TiGe2 (titanium digermanide) (P6222, hexagonal), (0001) surface plane, 11.3 Å thick layer by hybrid DFT (HSE06) -> density of states within about 0.2 eV of the Fermi level 0.418 states/eV per atom
In4Ta3NbO16 (C2) by MACE-MPA-0 (machine-learned potential) -> energy of formation -2.44 eV per atom
PdTeI (P42/mmc, tetragonal), Br at the Te position, 1 out of 8 by DFT (r2SCAN) -> lattice constant a 7.963 Å, lattice constant c 5.694 Å, mean distance from the doped site to its 4 nearest neighbours 2.828 Å, change in volume per atom -0.486 %
ordered MgSe0.5Te0.5 (P3m1, trigonal), (11-20) surface plane, 6.6 Å thick layer by DFT (r2SCAN) -> surface energy 0.41 J/m²
SrPdCuAsSb (Cmme, orthorhombic) by DFT (PBEsol) -> lattice constant a 6.365 Å, lattice constant b 6.374 Å, lattice constant c 10.10 Å
Al2VO5 (Cmcm, orthorhombic), (001) surface plane, 14.3 Å thick layer by DFT (r2SCAN) -> calculated band gap 0.00 eV
Ca2RhPt3Sn4 (P-4m2), neutral Pt vacancy (4-fold site), 30-atom cell by hybrid DFT (HSE06) -> density of states within about 0.4 eV of the Fermi level 0.361 states/eV per atom
ordered In0.6Ga0.4P0.2As0.8 (Cm, monoclinic), (010) surface plane, 4.2 Å thick layer by DFT-LDA (remark: doubtful: it includes the strain energy of another functional's geometry) -> surface energy 0.60 J/m²
orthorhombic europic fluoride by DFT (PBEsol) -> net moment 1.50 μB per atom
NiBiTe (P3m1, trigonal), Sb at the Bi position, 1 out of 9 by PET-MAD-S 1.6 (machine-learned potential) -> substitution energy -0.01 eV
CuO2Br (R-3m), (11-20) surface, 9.4 Å film by DFT (PBEsol) -> surface energy 0.53 J/m²
Fe9AlGa2 (Immm, orthorhombic) by DFT-LDA -> net moment 1.40 μB per atom
Ti6PdIn (Pm-3, cubic), neutral In vacancy defect, 32 atoms/cell by r²SCAN-L -> density of states within about 0.4 eV of the Fermi level 1.382 states/eV per atom
Ba3Zr2TaO9 (P-3m1), Cl substituting for O (next to 2 Zr), 1 in 18 by hybrid DFT (HSE06) (remark: doubtful: it includes the strain energy of another functional's geometry) -> substitution energy 4.53 eV
IrAsTe (Pca21, orthorhombic), (010) surface plane, 6.2 Å thick layer by DFT (r2SCAN) -> surface energy 0.83 J/m²
Hg2InSe (C2/m, monoclinic), (110) surface plane, 3.9 Å thick layer by hybrid DFT (HSE06) -> electron affinity 3.66 eV
Ta4Nb5Rh (P4/mmm, tetragonal), (101) surface plane, 9.6 Å thick layer by HISS -> calculated band gap 0.00 eV
cubic Mn7CdO12, neutral Cd-on-Mn antisite defect (6-fold site), 40 atoms/cell by N12 -> density of states within about 0.4 eV of the Fermi level 0.390 states/eV per atom, spin polarisation near the Fermi level -23.29 %, net spin moment of the cell 48.43 μB, largest spin moment on one atom 3.561 μB
Ti3Nb3Si4 (Amm2, orthorhombic), neutral Si vacancy defect (site 3 of 3), 30 atoms/cell by DFT (r2SCAN) -> density of states within about 0.4 eV of the Fermi level 0.534 states/eV per atom
Ba3CaFe2O9 (P-3m1, trigonal), neutral Ca-on-Ba antisite defect (site 1 of 2), 30 atoms/cell by DFT (PBEsol) -> calculated widest gap near the Fermi level 0.612 eV, calculated gap between filled and empty levels 0.612 eV
IrPt4 (I4/m, tetragonal) by vdW-DF -> calculated band gap 0.00 eV
Hf4C2AsTe (P-6m2, hexagonal), Zr at the Hf position (site 1 of 2), 1 out of 16 by DFT (r2SCAN) -> substitution energy -0.22 eV
ordered MgSi0.5Ge0.5PAs (C2, monoclinic) by PET-MAD-S 1.6 (machine-learned potential) -> volume 22.8 Å³ per atom
PdZn7 (Fm-3m), In substituting for Zn (next to 12 Zn), 1 in 28 by r²SCAN+SOC -> density of states within about 0.4 eV of the Fermi level 0.268 states/eV per atom
NiAs-type baria, (10-10) surface plane, 16.2 Å thick layer by hybrid DFT (HSE06) -> surface energy 0.62 J/m²
hexagonal tungsten monocarbide, Cd at the W position, 1 out of 18 by r²SCAN+D3(BJ) -> substitution energy 6.11 eV
Ca2Au3Sn2 (C2/m, monoclinic), neutral Sn vacancy defect (13-fold site), 42-atom host supercell, chemical potentials taken from the elemental phases by hybrid DFT (HSE06) (remark: doubtful: it includes the strain energy of another functional's geometry) -> defect formation energy 1.37 eV
Ti4Cr3N7 (I4mm, tetragonal) by DFT (r2SCAN) (remark: not the ground state; doubtful: it includes the strain energy of another functional's geometry) -> energy of formation -1.45 eV per atom
AlB2-type scandium diboride, Se at the B position, 1 out of 16 by r²SCAN+SOC -> density of states within about 0.4 eV of the Fermi level 0.245 states/eV per atom
Cs2NaFeH6 (P-3m1, trigonal), (11-20) surface plane, 12.3 Å thick layer by DFT (PBEsol) -> net moment 0.10 μB per atom
Ca4BiTe2I (I4/mmm), (100) surface, 12.7 Å film by DFT-LDA -> electron affinity 3.28 eV
IrAl2 (P-62m, hexagonal), (10-10) surface plane, 12.3 Å thick layer by r²SCAN+SOC -> work function 4.72 eV